Simulation summary

crystal, space group, case, method, remark, result
silicon, -, "Al–Fe defect pair (Al_Si–Feᵢ), net spin moment: 4 μB for charge +1, 3 μB for charge 0", HSE06 hybrid DFT, -, (+1/0) donor level above the valence band 0.18 eV; (+1/0) donor level below the conduction band 0.96 eV
"La₂O₃(0001) (hexagonal, hydroxylated, 10.0 OH/nm²)", -, "band of the bend of OH bonded to two La (mixed with the bend of OH bonded to three La; the 3rd highest in wavenumber of 3 such; one mode per cell) at the reacting site before the step O-H* + HfCl4 → O-HfCl3* + HCl, in-plane cell area of 1.2 nm²", r2SCAN+rVV10, not checked against measurements; one of several forms of this termination, surface-normal component of the infrared intensity per cell 9.7 km/mol
alpha-aluminum oxide, "R3̄c, No. 167", "Ca–La defect pair (CaAl–LaAl), charge 0, spin 1/2, about C1 symmetry, nucleus: La with 10 O at 2.14 to 2.99 Å, part of the defect, 4.09 Å from the atom with the most spin", r2SCAN on HSE06 geometries, the isotropic part lacks core polarization, isotropic hyperfine constant a_iso of ¹³⁹La 62.4 MHz; lanthanum-139 axial hyperfine parameter b (with A∥ = a + 2b) 66.4 MHz
"OH/H-terminated Ge(100)-(2×1) (one of each per dimer, all OH on the same side of the dimer row)", -, "F atom (bonded to Ge of the surface; one of 2 alike) of reacted F2 (split into 2 × F (on Ge)), 0.78 nm⁻² coverage", HSE06 ΔSCF on r2SCAN+rVV10 geometries, not checked against measurements; other products may be lower, F 1s binding energy shift relative to F bonded to F in gas-phase F₂ -7.65 eV
wurtzite Zn0.67Mg0.33O with Al on 8.33% of the cation sites and compensating vacancies on 4.17% of the cation sites, -, "stress-free, one quasi-random Zn26Mg16Al4O48 cell, lowest unconstrained path found for polarization reversal in 48 formula units", r2SCAN+rVV10, -, cell volume per cation at the saddle point 23.03 Å^3; c/a ratio in the transition-state geometry 1.571; theoretical bandgap energy (at the transition state) 1.79 eV
ZnSe, F-43m, "interstitial Cu at the Se core of the 30° Shockley partial, Burgers vector 1/6⟨112⟩, line along ⟨110⟩, glide plane (111), lowest core structure found, one defect per 16.0 Å of line", r2SCAN meta-GGA, "this method missed its lab check in Si; includes the potential of a charged line, which depends on the cell", "defect–dislocation interaction energy at defect charge q = +1, with attraction counted as positive 1.57 eV"
monoclinic IGZO, "P2/m, No. 10", "Al–vacancy defect pair (AlZn–VGa), ordered cations, spin moment of 1 μB in the -1 charge state and 0 μB in the -2 charge state", HISS, "one charge is never the lowest (negative U); the same atoms are lower as another defect; from an extrapolated curve; such barriers missed their lab check, and real ones can be far lower", classical barrier for hole capture at charge state -2 (configuration-coordinate diagram) 0.13 eV
zinc-blende BP, F-43m, "Ge on P's site, charge -1", r2SCAN + T-matrix, not checked against measurements, "lowest resonance frequency of phonon scattering from scattering phase shifts, sharp and broad resonances alike 6.0 THz"
Si₃N₄ on (001) silicon, -, Si atom (bonded to 3 Si at 2.35 to 2.41 Å; 2.1 Å from the defect's centre; 5.1 Å into the Si from the interface) at a Si vacancy (charge -1; spin moment 1 μB; 3.8 Å into the Si from the interface) in a stack, HSE06 ΔSCF, atoms' shifts narrowly missed their lab check; one small model of the interface; the mean of any spin-split line; atoms move off their sites; the frozen core made Si's shifts 12% too large in test molecules, Si 2p binding energy shift with respect to the same atom without the defect -1.01 eV
4H-silicon carbide, -, "Nb atom occupying a Si lattice site (NbSi), 4H polytype, charge -1, spin 1, on the quasi-cubic site of Si, about C3v symmetry, nucleus: Si with 4 C at 1.83 to 1.90 Å, 3.13 Å from the atom with the most spin, mean of 6 alike", DD-PBE0 on HSE06 geometries, the isotropic part lacks core polarization, ²⁹Si a_iso -22.6 MHz; A_dip(²⁹Si) (A∥ = A_iso + 2A_dip) -1.10 MHz
CuAu-type InGaAs₂, -, "Mo atom occupying a Ga lattice site (MoGa), chemically ordered alloy, most stable configuration at every charge state", r2SCAN meta-GGA, not checked against measurements, "min eig(Pij), elastic dipole tensor, q = +1, EF − E_VBM = 0 (positive for expansion) -0.1 eV; middle principal elastic dipole moment at charge +1, Fermi level at VBM (sign convention: positive expands the crystal) 2.9 eV; highest principal component of the elastic dipole tensor, P_max (charge state +1, Fermi level at the valence band maximum, positive for expansion of the host) 2.9 eV"
amorphous In-Zn oxide (In:Zn = 2:1), -, "In atom (with a share of the trapped electrons; neighbours O at 2.10, 2.15 and 2.17 Å; nearest metal In at 2.78 Å; 1.88 Å from the defect) at an O vacancy holding one H (charge -1; as H on metal; the missing O was bonded to 3 In; nearest metals In at 1.7 Å, In at 1.9 Å, In at 2.2 Å, In at 3.3 Å and In at 3.7 Å)", HSE06 on r2SCAN geometries, "such values missed their lab check, which had only other elements; a learned potential made the glass; it may ionize in a larger cell; metals trap two of the electrons, and in HSE06 such forms are almost never as stable as charge +1", ¹¹⁵In C_Q -313 MHz; asymmetry parameter η of the electric field gradient tensor 0.41